DFT results

| formula | symmetry | theory | result |
|---|---|---|---|
| FGeLaMg | P4/nmm | r2SCAN | shear elastic modulus 49.0 GPa; elastic modulus (E) 121 GPa; Poisson ratio 0.23; ρ 5.26 g cm⁻³; bulk modulus (K) 75.0 GPa; A^U 0.33 |
| Ca₂Ag₃AlGe₄ (calcium silver aluminum germanide) | P4̄m2 | r2SCAN | Ca 3d partial density of states at the Fermi level per eV per Ca atom 0.15; Ag 4d partial density of states at the Fermi level per eV per Ag atom 0.064; Al 3p partial density of states at the Fermi level per eV per Al atom 0.039; Ge 4s partial density of states at the Fermi level per eV per Ge atom 0.043; Ge 4p partial density of states at the Fermi level per eV per Ge atom 0.33 |